Computed values

monoclinic ZrO2 / DFT (PBE) (remark: doubtful: it includes the strain energy of another functional's geometry) / formation energy from the elements -3.47 eV atom⁻¹; vs measured: formation enthalpy -258.2 kcal/mol, or -3.732 eV/atom (baddeleyite)
ordered CdTe0.25S0.75 [P-43m] / DFT (PBE) / compression modulus 48 GPa
Si2GeO6 [C2] / DFT-LDA / max. Γ phonon freq. (computed cell) 1065 cm-1 / mixing energy relative to SiO2 and GeO2 in the P3221 structure 12.79 meV atom⁻¹
ordered Hf0.75Ti0.25O2 [I-42m] / DFT (PBE) / atomic volume 11.0 Å^3/atom
Ti4CdAlC2 [P-6m2], Fe substituting for Al, 1 in 4 / DFT (PBE) / substitution energy E_sub 1.93 eV
TaAsP [C2/m], (100) slab, 8.0 Å thick film / DFT (r2SCAN) / vacuum work function 5.07 eV
ordered Hf0.75Zr0.25O2 [Pmm2], substitutional tantalum impurity at the hafnium site (Ta_Hf) (site 2 of 2), 1 out of 6 / DFT (PBEsol) / computed maximum gap around the Fermi energy 3.937 eV / computed E_gap (HOMO-LUMO) 0.000 eV
MoSSe [P-6m2], neutral sulfur vacancy (V_S), 24-atom host supercell / PBE+D3(BJ) / average outward relaxation of the first-neighbor shell around the defect -0.020 Å / maximum change in position of a host atom 0.046 Å
HfSnSe4 [P2/m], sheet, 2 layers / RPBE / computed E_gap 0.00 eV
Ge9Si5 [Cm], P substituting for Si (site 2 of 5), 1 in 15 / DFT-LDA (remark: doubtful: it includes the strain energy of another functional's geometry) / substitution energy E_sub 0.62 eV
BiTeCl [P6_3mc], neutral chlorine vacancy (V_Cl), biaxial ε∥ = +1.6%, (0001) plane in the ordered lattice's basis, cell size 24 atoms / PBE+D3(BJ) / average outward relaxation of the first-neighbor shell around the defect -0.134 Å / maximum change in position of a host atom 0.237 Å
GeSb2SeTe3 [R3m], free-standing 2D crystal, 1L / hybrid DFT (HSE06) (remark: doubtful) / CBM depth below vacuum 4.79 eV
CuAlTe2 [I-42d] / PET-OMAD-S (machine-learned potential) / atomic volume 27.0 Å^3/atom
LiRh2Si2 [P4/mbm], neutral Rh vacancy, 30-atom cell / DFT (PBE) / DOS near EF (about ±0.4 eV) 0.286 states/eV per atom
ordered Mg0.25Zn0.75O [R-3m], (11-20) slab, 7.6 Å thick film / PBE+D3 / E_vac − E_VBM 4.90 eV
TiCoCuAl [P4mm] / DFT (PBEsol) / atomic volume 12.7 Å^3/atom